Simulation summary

At the DFT-PBEsol level, Na3Sr3P2Sb in P-62m shows a conduction-band effective mass of 0.18 m₀.
According to hybrid DFT (HSE06), TaCo<sub>2</sub>LaBa<sub>2</sub>O<sub>8</sub> in P4/mmm has a N(E) within ~0.4 eV of E<sub>F</sub> of 0.009 states/eV per atom and a largest atomic spin magnetic moment of 2.619 μB.
At the hybrid DFT (HSE06) level, the (100) AlGa<sub>3</sub>Sc<sub>2</sub>N<sub>6</sub> surface in C2/m (9.1 Å thin film) shows an ionization energy of 4.7 eV.
At the DFT-PBEsol level, the (001) AuTiHfN surface in Cmcm (8.6 Å thin film) shows a N(E) within ~0.2 eV of E<sub>F</sub> of 0.530 states/eV per atom.
According to DFT-PBEsol, Hf<sub>Sc</sub> (3-fold site) in Sc<sub>3</sub>P in Pnma (sublattice concentration 1/24) has a substitutional energy of 0.2 eV.
At the DFT-PBEsol level, neutral Vac<sub>Y</sub> (site 1 of 2) in Y<sub>3</sub>LaAs<sub>4</sub> in Cmmm (48-atom host supercell) shows a N(E) within ~0.4 eV of E<sub>F</sub> of 0.239 states/eV per atom.
According to hybrid DFT (HSE06), SnRuLa<sub>4</sub> in C2/c (remark: doubtful: the cell's symmetry or starting geometry may have kept it from a lower structure) has a N(E) within ~0.4 eV of E<sub>F</sub> of 0.763 states/eV per atom.
According to HSE06+D3(BJ), NiFeTe in P-3m1 has a calculated E<sub>g</sub> of 0.0 eV.
According to r2SCAN+SOC, Cu<sub>Zn</sub> (site 2 of 3) in Zn<sub>5</sub>Mg<sub>2</sub>Te<sub>7</sub> in Imm2 (sublattice concentration 1/10) (remark: doubtful: it includes the strain energy of another functional's geometry) has a substitutional energy of 1.3 eV.
According to vdW-DF2, the (100) surface of HfMoGe in Pnma (13.9 Å film) has an E<sub>vac</sub> − E<sub>F</sub> of 3.0 eV.
At the mBEEF level, the (110) Ni<sub>2</sub>PtRh surface in P4mm (7.5 Å thin film) (remark: doubtful: it includes the strain energy of another functional's geometry) shows a surface energy σ of 2.1 J/m^2.
According to OFR2, the (10-10) Sn<sub>2</sub>Pd<sub>6</sub>Si surface in P-62m (6.0 Å thin film) has an E<sub>vac</sub> − E<sub>F</sub> of 4.5 eV.
According to hybrid DFT (HSE06), P substituting for C in Mg2Ti4CN in P-3m1 (1 in 4) has a substitutional energy of 0.8 eV.
At the DFT (r2SCAN) level, InSc<sub>2</sub>Se in P6<sub>3</sub>/mmc shows a lattice constant a of 3.687 Å and a length of lattice vector c of 15.30 Å.
According to DFT (r2SCAN), the (110) surface of CaY4Rh5 in P4/mmm (9.6 Å film) has a surface energy σ of 1.4 J/m^2.
At the rVV10 level, AlInTe<sub>2</sub>S in Cm shows an atomic volume of 30 Å³ per atom.
At the DFT (r2SCAN) level, an ultrathin sheet of CoAgCl<sub>3</sub> shows an ionization energy of 6.5 eV.
At the r2SCAN+D3(BJ)+SOC level, Sn<sub>4</sub>AgSe<sub>5</sub> in I4/m shows a calculated E<sub>g</sub> of 0.0 eV.
At the DFT-PBEsol level, Y<sub>Nb</sub> in hexagonal NbB<sub>2</sub> (12.5% Y doping) shows a N(E) within ~0.4 eV of E<sub>F</sub> of 0.312 states/eV per atom.
In experiments on undoped PtS (P42/mmc), the optical gap is 0.8 eV (300 K, direct). At the DFT-PBEsol level, Li<sub>Pt</sub> in tetragonal PtS (sublattice concentration 1/16) shows a calculated maximum gap around the Fermi energy of 0.658 eV and a calculated electronic gap between occupied and empty levels of 0.000 eV.
At the hybrid DFT (HSE06) level, a neutral P-on-As antisite in In4NPAs2 in Pmm2 (32-atom cell) shows a calculated electronic gap between occupied and empty levels of 0.000 eV.
According to DFT-PBEsol, Zn<sub>Al</sub> in Al<sub>2</sub>SiS in I-42d (sublattice concentration 1/32) has a total spin magnetic moment of the cell of 0.979 μB and a largest atomic spin magnetic moment of 0.117 μB.
According to DFT-PBEsol, the (11-20) NiCo<sub>5</sub>Rh surface in R3m (5.0 Å thin film) has a N(E) within ~0.2 eV of E<sub>F</sub> of 1.225 states/eV per atom, a spin polarization near E<sub>F</sub> of -60.37 % and a largest atomic spin magnetic moment of 1.985 μB.
According to DFT-PBEsol, neutral Vac<sub>Ni</sub> (next to 2 Ni, 2 Pt and 8 Zn) in Zn<sub>4</sub>Ni<sub>3</sub>Pt in Pmmm (32-atom host supercell) (remark: doubtful: the average over energy may be far from the value at the Fermi level itself, and can even change the other way) has a N(E) within ~0.4 eV of E<sub>F</sub> of 0.361 states/eV per atom.